adlayer of C6H6 on the Al termination of Al3Ti(110), slab cell with a surface area of 1.87 nm² | optB88-vdW//rev-vdW-DF2 (remark: not checked against measurements; at best metastable in rev-vdW-DF2; a forced packing, past saturation; lies above a mixture of thinner and denser layers in rev-vdW-DF2) | integral adsorption energy per adsorbate at 3.7 nm⁻² (negative if bound): 0.71 eV
NO/Mo(111), slab cell with a surface area of 1.2 nm² | RPBE//rev-vdW-DF2 (remark: the surface itself rearranges) | integral adsorption energy per adsorbate at 15.8 nm⁻² (negative if bound): -1.77 eV
an adlayer of CO on Mo/N-terminated β-Mo2N(001), 1.08 nm² cell | optB88-vdW//rev-vdW-DF2 (remark: not checked against measurements) | integral adsorption energy per adsorbate at 0.9 nm⁻² (negative if bound): -1.93 eV | integral adsorption energy per adsorbate at 3.7 nm⁻² (negative if bound): -1.82 eV | integral adsorption energy per adsorbate at 5.6 nm⁻² (negative if bound): -1.64 eV | integral adsorption energy per adsorbate at 9.3 nm⁻² (negative if bound): -1.61 eV | integral adsorption energy per adsorbate at 11.1 nm⁻² (negative if bound): -1.54 eV | integral adsorption energy per adsorbate at 12.0 nm⁻² (negative if bound): -1.41 eV
C6H6 adsorbed on Si-terminated tetragonal WSi2(112), slab cell with a surface area of 1.66 nm² | rev-vdW-DF2 (remark: not checked against measurements) | integral adsorption energy per adsorbate at 0.6 nm⁻² (negative if bound): -1.00 eV | integral adsorption energy per adsorbate at 1.2 nm⁻² (negative if bound): -0.98 eV | integral adsorption energy per adsorbate at 1.8 nm⁻² (negative if bound): -0.88 eV | integral adsorption energy per adsorbate at 2.4 nm⁻² (negative if bound): -0.81 eV
an adlayer of iPr-dad on Al/Co-terminated CoAl(110), 1.6 nm² cell, iPr-dad: 1,4-diisopropyl-1,4-diazabutadiene | rev-vdW-DF2 (remark: not checked against measurements; a forced packing, past saturation) | integral adsorption energy per adsorbate at 2.5 nm⁻² (negative if bound): -1.80 eV
an adlayer of cod on Cu(111), 0.9 nm² cell, cod: 1,5-cyclooctadiene | optB88-vdW//rev-vdW-DF2 (remark: not checked against measurements; at best metastable in rev-vdW-DF2) | integral adsorption energy per adsorbate at 3.3 nm⁻² (negative if bound): -0.72 eV
an adlayer of N(CH3)3 on Al/Sc-terminated Al3Sc(111), 1.16 nm² cell | optB88-vdW//rev-vdW-DF2 (remark: not checked against measurements) | integral adsorption energy per adsorbate at 0.9 nm⁻² (negative if bound): -1.09 eV | integral adsorption energy per adsorbate at 1.7 nm⁻² (negative if bound): -1.04 eV | integral adsorption energy per adsorbate at 2.6 nm⁻² (negative if bound): -1.01 eV | integral adsorption energy per adsorbate at 3.4 nm⁻² (negative if bound): -0.99 eV
CO(ads) layer on NiSi(010) (Ni/Si-term., b < a < c), slab cell with a surface area of 1.16 nm² | rev-vdW-DF2 (remark: not checked against measurements) | integral adsorption energy per adsorbate at 0.9 nm⁻² (negative if bound): -1.24 eV | integral adsorption energy per adsorbate at 3.5 nm⁻² (negative if bound): -1.25 eV | integral adsorption energy per adsorbate at 5.2 nm⁻² (negative if bound): -1.20 eV | integral adsorption energy per adsorbate at 6.9 nm⁻² (negative if bound): -1.20 eV | integral adsorption energy per adsorbate at 8.7 nm⁻² (negative if bound): -1.17 eV | integral adsorption energy per adsorbate at 10.4 nm⁻² (negative if bound): -1.06 eV
AlF adsorbed on Al/Rh-terminated RhAl(110), slab cell with a surface area of 1.01 nm² | rev-vdW-DF2 (remark: not checked against measurements; the surface itself rearranges) | integral adsorption energy per adsorbate at 8.9 nm⁻² (negative if bound): -2.78 eV
an adlayer of atomic Zn on W(110), 1.14 nm² cell | RPBE//rev-vdW-DF2 (remark: not checked against measurements) | integral adsorption energy per adsorbate at 0.9 nm⁻² (negative if bound): -1.15 eV | integral adsorption energy per adsorbate at 14.1 nm⁻² (negative if bound): -1.48 eV | integral adsorption energy per adsorbate at 17.6 nm⁻² (negative if bound): -1.20 eV | integral adsorption energy per adsorbate at 18.4 nm⁻² (negative if bound): -1.17 eV
C6H6/Ru(0001), slab cell with a surface area of 1.59 nm² | optB88-vdW//rev-vdW-DF2 (remark: not checked against measurements) | integral adsorption energy per adsorbate at 0.6 nm⁻² (negative if bound): -2.22 eV | integral adsorption energy per adsorbate at 1.3 nm⁻² (negative if bound): -2.10 eV | integral adsorption energy per adsorbate at 1.9 nm⁻² (negative if bound): -2.02 eV | integral adsorption energy per adsorbate at 2.5 nm⁻² (negative if bound): -1.88 eV
layer of adsorbed C6H6 on Si-terminated hexagonal MoSi2(10-11), slab cell with a surface area of 1.07 nm² | rev-vdW-DF2 (remark: not checked against measurements; the surface itself rearranges; at best metastable in rev-vdW-DF2; a forced packing, past saturation) | integral adsorption energy per adsorbate at 3.7 nm⁻² (negative if bound): 0.50 eV
AlF/Rh(211), slab cell with a surface area of 1.07 nm² | RPBE//rev-vdW-DF2 (remark: not checked against measurements) | integral adsorption energy per adsorbate at 0.9 nm⁻² (negative if bound): -3.40 eV | integral adsorption energy per adsorbate at 5.6 nm⁻² (negative if bound): -3.46 eV | integral adsorption energy per adsorbate at 11.2 nm⁻² (negative if bound): -3.25 eV
CH3 overlayer on ZrSi2(021) (Si termination, c < a < b), slab cell with a surface area of 0.92 nm² | rev-vdW-DF2 (remark: not checked against measurements; the surface itself rearranges; at best metastable in rev-vdW-DF2; may be far too high, as forms that rebuild the surface were set aside) | integral adsorption energy per adsorbate at 12.0 nm⁻² (negative if bound): -1.75 eV
an adlayer of CO on Al/Ni-terminated NiAl(110), 0.94 nm² cell | r2SCAN+rVV10//rev-vdW-DF2 (remark: not checked against measurements) | integral adsorption energy per adsorbate at 12.8 nm⁻² (negative if bound): -1.08 eV
N(CH3)3 adlayer on the Al-terminated γ-TiAl(110) surface, slab cell with a surface area of 1.37 nm² | optB88-vdW//rev-vdW-DF2 (remark: not checked against measurements) | integral adsorption energy per adsorbate at 0.7 nm⁻² (negative if bound): -1.12 eV | integral adsorption energy per adsorbate at 1.5 nm⁻² (negative if bound): -1.08 eV | integral adsorption energy per adsorbate at 2.2 nm⁻² (negative if bound): -0.99 eV | integral adsorption energy per adsorbate at 2.9 nm⁻² (negative if bound): -0.88 eV